Calculated properties

With DFT-r2SCAN, we obtain for Mn₂NiSn in F-43m, #216 a mass density of 8.04 g/cm³, an energy above the convex hull of competing phases of 59 meV/atom, a cohesive energy of 3.71 eV per atom and an electronic density of states at the Fermi level N(EF) of 0.57 per eV per atom.

Calculations on HfTi3N in Pmn21 with DFT-r2SCAN yield a mass density of 7.18 g/cm³, an energy above the convex hull of competing phases of 53 meV/atom, a cohesive energy of 5.88 eV per atom and an electronic density of states at the Fermi level N(EF) of 0.59 per eV per atom.

With DFT-r2SCAN, we obtain for YGePo in P-3m1, #164 a mass density of 6.75 g/cm³, an energy above the convex hull of competing phases of 179 meV/atom, a cohesive energy of 4.20 eV per atom and an electronic density of states at the Fermi level N(EF) of 0.21 per eV per atom.

Calculations on Pd3InAs3 in P63/mmc with r²SCAN+rVV10 yield a mass density of 8.30 g/cm³, an energy above the convex hull of competing phases of 242 meV/atom, a cohesive energy of 3.80 eV per atom and an electronic density of states at the Fermi level N(EF) of 0.44 per eV per atom.

Calculations on Mn(N₂H₄)(SO₄) in Pccn, #56 with DFT-r2SCAN yield a mass density of 2.67 g/cm³, an energy above the convex hull of competing phases of 117 meV/atom and a cohesive energy of 4.00 eV per atom.

With DFT-r2SCAN, we obtain for ZrTi₂NbVN₅ in R3m, #160 a mass density of 6.56 g/cm³, an energy above the convex hull of competing phases of 118 meV/atom, a cohesive energy of 6.60 eV per atom and an electronic density of states at the Fermi level N(EF) of 0.39 per eV per atom.

Calculations on Ag₂ZnSb in I4/mmm, #139 with r²SCAN+rVV10 yield a mass density of 8.96 g/cm³, an energy above the convex hull of competing phases of 165 meV/atom, a cohesive energy of 2.58 eV per atom and an electronic density of states at the Fermi level N(EF) of 0.34 per eV per atom.

Calculations on MgVCrCuZnSn in Cmcm, #63 with DFT-r2SCAN yield a mass density of 6.35 g/cm³, an energy above the convex hull of competing phases of 145 meV/atom, a cohesive energy of 3.09 eV per atom and an electronic density of states at the Fermi level N(EF) of 0.39 per eV per atom.

With DFT-r2SCAN, we obtain for SrMg₂Ge in P4/nmm, #129 a mass density of 3.02 g/cm³, an energy above the convex hull of competing phases of 203 meV/atom, a cohesive energy of 2.55 eV per atom and an electronic density of states at the Fermi level N(EF) of 0.30 per eV per atom.

Calculations on BaMo₂O₆ in P-1, #2 with DFT-r2SCAN yield a mass density of 5.37 g/cm³, an energy above the convex hull of competing phases of 68 meV/atom, a cohesive energy of 5.85 eV per atom and an electronic density of states at the Fermi level N(EF) of 0.12 per eV per atom.

With r²SCAN+U, we obtain for TiV₂O₆ in Pnnm, #58 a mass density of 4.51 g/cm³ and an energy above the convex hull of competing phases of 12 meV/atom.

Calculations on BaSrHf₂N₄ in Cmc2₁, #36 with DFT-r2SCAN yield a mass density of 6.81 g/cm³, an energy above the convex hull of competing phases of 199 meV/atom and a cohesive energy of 5.86 eV per atom.

With DFT-r2SCAN, we obtain for Zr₃Be₃Si₂B in P-62m, #189 a mass density of 4.98 g/cm³, a cohesive energy of 5.63 eV per atom and an electronic density of states at the Fermi level N(EF) of 0.228 per eV per atom.

Calculations on ZnHf₂O₅ in Cmc2₁, #36 with DFT-r2SCAN yield a mass density of 9.13 g/cm³, an energy above the convex hull of competing phases of 26 meV/atom and a cohesive energy of 6.78 eV per atom.

Calculations on GdCoGe in P4/nmm, #129 with DFT-r2SCAN yield a mass density of 8.48 g/cm³, an energy above the convex hull of competing phases of 17 meV/atom, a cohesive energy of 4.81 eV per atom and an electronic density of states at the Fermi level N(EF) of 0.52 per eV per atom.

With r²SCAN+rVV10, we obtain for CsCe(BO₃)(CN₂) in P-1, #2 a mass density of 4.25 g/cm³, an energy above the convex hull of competing phases of 109 meV/atom and a cohesive energy of 6.10 eV per atom.

With r²SCAN+rVV10, we obtain for La₂Zn₃P₄ in Pmc2₁, #26 a mass density of 5.41 g/cm³, an energy above the convex hull of competing phases of 18 meV/atom, a cohesive energy of 4.05 eV per atom and an electronic density of states at the Fermi level N(EF) of 0.02 per eV per atom.

Calculations on HgSnAs2 in Pmma with DFT-r2SCAN yield a mass density of 6.76 g/cm³, a cohesive energy of 2.32 eV per atom and an electronic density of states at the Fermi level N(EF) of 0.184 per eV per atom.

Calculations on NbPTe3Se in Cmmm with r²SCAN+rVV10 yield a mass density of 5.96 g/cm³, an energy above the convex hull of competing phases of 168 meV/atom, a cohesive energy of 3.70 eV per atom and an electronic density of states at the Fermi level N(EF) of 0.43 per eV per atom.

Calculations on Li2Nb3O3 in C2/m with DFT-r2SCAN yield a mass density of 5.93 g/cm³, an energy above the convex hull of competing phases of 67 meV/atom, a cohesive energy of 5.79 eV per atom and an electronic density of states at the Fermi level N(EF) of 0.24 per eV per atom.

With DFT-r2SCAN, we obtain for CoGaB in Cmcm, #63 a mass density of 7.38 g/cm³.

Calculations on Co₃Ni₆Pd₂H₅ in P-3m1, #164 with DFT-r2SCAN yield a mass density of 9.08 g/cm³, an energy above the convex hull of competing phases of 83 meV/atom, a cohesive energy of 3.83 eV per atom and an electronic density of states at the Fermi level N(EF) of 0.71 per eV per atom.

Calculations on MgCN₂ in R-3m, #166 with r²SCAN+rVV10 yield a mass density of 2.48 g/cm³, an energy above the convex hull of competing phases of -324 meV/atom and a cohesive energy of 5.57 eV per atom.

With DFT-r2SCAN, we obtain for Zn3MnVN4 in P1 a mass density of 5.37 g/cm³, an energy above the convex hull of competing phases of 128 meV/atom, a cohesive energy of 3.90 eV per atom and an electronic density of states at the Fermi level N(EF) of 0.28 per eV per atom.

With DFT-r2SCAN, we obtain for CsSrRhH6 in F-43m a mass density of 4.00 g/cm³, an energy above the convex hull of competing phases of 61 meV/atom and a cohesive energy of 2.90 eV per atom.

With r²SCAN+rVV10, we obtain for AgAuF₂ in C2/m, #12 a mass density of 9.65 g/cm³ and a cohesive energy of 3.10 eV per atom.

Calculations on Be2PdBr6 in P21/c with optB86b-vdW yield a mass density of 4.25 g/cm³ and an energy above the convex hull of competing phases of 32 meV/atom.

With r²SCAN+rVV10, we obtain for KAgCuF₆ in C2/c, #15 a mass density of 4.25 g/cm³ and a cohesive energy of 3.43 eV per atom.

Calculations on FeNbO2F4 in P1 with r²SCAN+U+rVV10 yield a mass density of 4.06 g/cm³ and an energy above the convex hull of competing phases of 38 meV/atom.

With r²SCAN+rVV10, we obtain for Zn₂Al₂PN₅ in P1, #1 a mass density of 4.58 g/cm³, an energy above the convex hull of competing phases of -20 meV/atom and a cohesive energy of 4.89 eV per atom.

With DFT-r2SCAN, we obtain for ZrMoO₄ in P2₁/c, #14 a mass density of 6.11 g/cm³ and an energy above the convex hull of competing phases of 50 meV/atom.

With DFT-r2SCAN, we obtain for CdGa2ZrO6 in C2/c a mass density of 6.34 g/cm³ and a cohesive energy of 5.31 eV per atom.